Q: What does PBEsol give for the (100) SrLa5In6 surface [Immm, No. 71] (d_slab = 8.3 Å)?
A: The E_vac − EF is 3.4 eV.

Q: What does TASK give for the point defect As_Se (2-fold site) in a sheet of SbGaSe2Te (1/8 substitution) (remark: doubtful: the cells may differ in a second way, such as a distortion that only some of them made, so their differences needn't come from the stated change)?
A: The E_vac − EF is 5.5 eV.

Task: estimate the r2SCAN result for a (110) film of HgTl (about 11 Å thick, with Li for the outermost Hg).
Answer: E_vac − EF 3.4 eV

Q: What does PBEsol give for the (010) RuIrCo3 surface [Imm2, No. 44] (d_slab = 5.3 Å)?
A: The E_vac − EF is 5.1 eV.

Q: What does r2SCAN give for the (100) surface of IrAgGe2 [Pmn21] (5.5 Å film)?
A: The E_vac − EF is 4.4 eV.

Q: What does r2SCAN+D3(BJ) give for a sheet of TeSeF [P-1] (1 layer) (remark: doubtful)?
A: The E_vac − EF is 5.4 eV.

Q: What does r2SCAN give for the (11-20) surface of Ru5Pt [P-6m2] (6.8 Å film)?
A: The E_vac − EF is 4.6 eV.

Q: What does PBEsol give for the (10-10) MgRh2 surface [P63/mmc, No. 194] (d_slab = 8.8 Å)?
A: The E_vac − EF is 4.2 eV.

Task: estimate the r2SCAN result for the (10-10) NbIrCo surface [P63/mmc, No. 194] (d_slab = 10.9 Å).
Answer: E_vac − EF 3.7 eV

Task: estimate the PBEsol result for the (100) surface of Ca2ScCu9 [C2/m] (4.1 Å film).
Answer: E_vac − EF 3.4 eV

Q: What does r2SCAN give for the (001) Hf3Nb2C3N2 surface [I4/mmm, No. 139] (d_slab = 11.3 Å)?
A: The E_vac − EF is 3.5 eV.

Q: What does r2SCAN give for the (100) In3Se2 surface [Fdd2, No. 43] (d_slab = 9.1 Å)?
A: The E_vac − EF is 4.4 eV.

Q: What does PBEsol give for the (100) MoRh4Pt4 surface [I4/mmm, No. 139] (d_slab = 12.2 Å)?
A: The E_vac − EF is 5.2 eV.

Q: What does PBEsol give for a thin (110)-oriented layer of TaPt (approximately 9 Å in thickness, {11-22}-oriented in the parent hexagonal frame, nickel in place of the outermost platinum)?
A: The E_vac − EF is 4.4 eV.

Task: estimate the r2SCAN result for the (100) PdNi2 surface [Immm, No. 71] (d_slab = 6.5 Å).
Answer: E_vac − EF 4.4 eV

Task: estimate the PBEsol result for the (110) surface of MoRh2Zn [P4/mmm] (7.9 Å film).
Answer: E_vac − EF 4.8 eV